tetragonal Ga$_2$AlNAs$_2$ (space group I$\bar{4}$m2), (100) slab, film thickness 3.8 Å by DFT-PBE → surface energy 0.42 J/m2
CoPt2Ni (space group Pmmm), (110) surface, 4.4 Å film by DFT-PBE → work function 5.28 eV
IrPtGeSi (space group P21/m), (010) surface, 7.2 Å film by DFT-PBEsol → mean distance to the nearest neighbour 2.377 Å, distance between the film's outermost nuclei 5.652 Å, shortest distance between two atoms 2.325 Å
AuAg9In2 (space group P4/mmm), neutral In-on-Ag antisite (site 2 of 4), 24-atom cell by DFT-r2SCAN → mean outward shift of the defect site's first shell of neighbours 0.028 Å, largest shift of a host atom 0.086 Å
orthorhombic YSc$_2$N$_3$ (space group Immm), (010) slab, film thickness 4.6 Å by DFT (LDA) → calculated band gap 0.33 eV
orthorhombic TiPdSi$_2$ (space group Pmn2$_1$), (100) slab, film thickness 5.9 Å by DFT-PBE → surface energy 1.15 J/m2
ordered Sb$_2$Te$_{0.75}$S$_{2.25}$, ultrathin sheet by DFT-PBE (remark: doubtful) → hole mass (harmonic mean over directions) 0.836 m_e
cristobalite-type GeO$_2$ (space group P4$_1$2$_1$2), (001) slab, film thickness 7.2 Å by rSCAN (remark: doubtful: it includes the strain energy of another functional's geometry) → surface energy 1.70 J/m2
monoclinic ordered GaSe$_{0.75}$S$_{0.25}$ (space group Cm) by r2SCAN+D3(BJ) → energy of formation -0.72 eV/atom
Sc2Bi2As3I3 (space group C2/m) by PBE+D3(BJ) → energy of formation -0.79 eV/atom
trigonal TiSnS$_3$Se (space group P3m1), neutral vacancy on the titanium sublattice ($\mathrm{V_{Ti}}$), supercell size: 24 atoms by DFT-HSE06 (remark: doubtful: the step to a band edge, which was taken from another method's bands, may not hold here) → calculated gap between filled and empty levels 0.000 eV
MgSiN2 (space group R3m), C substituting for N (4-fold site), 12.5% C by DFT-PBEsol → net spin moment of the cell 1 μB, largest spin moment on one atom 0.346 μB
trigonal ordered Sn$_{0.125}$Ge$_{0.625}$Si$_{0.25}$ (space group P3m1), silicon-site phosphorus ($\mathrm{P_{Si}}$) (site 2 of 2), substitution level 1/8 by DFT (LDA) → substitution energy 0.27 eV
Si3N4, (0001) film, about 7 Å thick, with Sb for the outermost N by DFT-r2SCAN → calculated smallest direct gap 1.801 eV
1T-TiSe2 (space group P-3m1) by PET-OMat-S (machine-learned potential) (remark: doubtful: it includes the strain energy of another functional's geometry) → energy of formation -1.08 eV/atom
cubic ordered Ge$_{0.5}$Si$_{2.5}$N$_4$ (space group F$\bar{4}$3m), neutral vacancy on the nitrogen sublattice ($\mathrm{V_{N}}$) (next to 4 Si), supercell size: 28 atoms by DFT-HSE06 → calculated gap between filled and empty levels 0.000 eV